Calculated properties

At the GFN1-xTB (tight binding) level, MoSeS [No. 164] (biaxial ε∥ = -0.8%, (0001) plane) (remark: doubtful: it relaxed to a cell whose proportions differ from the given one's by over 8%) shows an orientationally averaged effective hole mass (harmonic average) of 1.385 m0, a strain-induced change in total energy of 1.305 meV atom⁻¹ and a mean in-plane stress (negative in compression) of -1.400 GPa.
According to HSE06@PBE, YAgO2 [No. 194] has a calculated bandgap of 3.77 eV.
According to GW (G₀W₀@PBE), Pb2TiSnO6 [No. 25] (cell parameters taken from Ba2TiSnO6) has a calculated bandgap of 3.14 eV.
According to DFT-r2SCAN, ordered Hf0.5Ti0.5B2 [No. 191] (uniaxial strain ∥ [0001]: +3.6%) has a lowest Γ-point phonon frequency excluding acoustic modes (imaginary reported as negative) of 208.2 cm⁻¹.
According to PET-OMAD-S (machine-learned potential), Ta4BC [No. 125] has a shear modulus (VRH average) of 146.2 GPa, a Young's modulus (Voigt–Reuss–Hill average) of 368.8 GPa, a frequency of the highest optical mode at Γ in the computed cell of 574.3 cm⁻¹, an energy relative to the I422 ordering of -1.326 meV atom⁻¹, a Poisson's ratio (Voigt–Reuss–Hill average) of 0.261 and a longitudinal wave velocity of the polycrystalline aggregate of 5.336 km s⁻¹.
At the DFT-PBE level, rock-salt NdS shows a density of electronic states g(E) within roughly 0.2 eV on either side of the Fermi level of 1.842 states/eV per atom, an average vF of 1.287 10⁵ m/s, a spin polarization near the Fermi level of 85.20 % and a maximum atom-resolved spin moment of 3.201 μ_B.
At the GFN1-xTB (tight binding) level, PtCu6 [No. 166] (biaxial ε∥ = -1%, (0001) plane) shows a strain-induced change in total energy of 1.076 meV atom⁻¹ and a mean in-plane stress (negative in compression) of -1.227 GPa.
According to LAK, ordered Zr0.5Ti0.5WSi2 [No. 25] (at 16 GPa) has a density of electronic states g(E) within roughly 0.2 eV on either side of the Fermi level of 0.308 states/eV per atom.
At the mBJ level, ordered ZnS0.8Se0.2 [No. 119] (biaxial ε∥ = -1.2%, (001) plane) shows an orientationally averaged effective hole mass (harmonic average) of 0.584 m0.
At the GW (G₀W₀@PBE) level, CsPbI2Br [No. 123] shows a calculated bandgap of 1.78 eV.
At the PBE+D3(BJ) level, Janus SnSSe [No. 156] shows a single-crystal elastic constant C33 of 31.68 GPa and a single-crystal elastic constant C44 of 10.86 GPa.
At the DFT-r2SCAN level, In2Ga3AlN6 [No. 156] shows an orientationally averaged effective hole mass (harmonic average) of 0.463 m0.